First-principles data

Calculations on CdC2O2N2H6I2 (space group P-1) with r2SCAN+rVV10 yield a B/G of 2.98, a vl of 2.63 km s⁻¹, a transverse sound velocity of 1.27 km s⁻¹, an average speed of sound of 1.42 km s⁻¹, a Debye temperature of 172 K and a minimum lattice thermal conductivity of 0.47 W m⁻¹ K⁻¹. With r2SCAN, we obtain for In3 Rh9 Si2 Y3 (space group P-62m, hexagonal) a color coordinate L* of 78, a colour parameter a* of 1, a b* value of 5 and a CIE 1976 a,b chroma of 5. Calculations on Mn6 Si1 V5 (space group Cmmm, orthorhombic) with r2SCAN yield a saturation magnetisation μ_0M_s of 0.37 T and a Fermi-level spin polarization of 78 %. With r2SCAN, we obtain for Hf1 O6 Sr4 (space group R-3c, rhombohedral) an electron DOS effective mass of 6.5 mₑ, an electron effective density of states (Nc) at 300 K of 4.1e+20 cm^-3, a gap to the next-higher conduction band of 0.33 eV, a mh* of 5.3 mₑ, a hole DOS mass mdh of 10 mₑ and a 300 K effective density of valence-band states NV of 8.2e+20 cm^-3. With r2SCAN+rVV10, we obtain for ammonium tribromostannate(II) (NH4SnBr3) (space group R3, rhombohedral) a splitting of the top two valence bands of 2.00 eV. With r2SCAN+rVV10, we obtain for Y4BiPSe2 (space group P2/m) a plasma frequency ωp of 3.92 eV, an RMS Fermi velocity of 6.28 ×10⁵ m/s, a bulk resistivity × electron mean free path of 20.9 ×10⁻¹⁶ Ω m², a smallest principal plasma frequency of 3.28 eV, a largest principal plasma frequency of 4.31 eV and a figure of merit ρλ along the optimal transport axis of 17.6 ×10⁻¹⁶ Ω m². With r2SCAN, we obtain for CaNb2Rh3 (space group P4/mmm) a formation enthalpy of -0.4 eV per atom. With r2SCAN, we obtain for Co1 Ge2 Zr3 (space group Pnma, orthorhombic) a mean Zr Bader volume of 15.8 Å^3, a mean Co Bader volume of 16.3 Å^3 and a mean Ge Bader volume of 23.2 Å^3.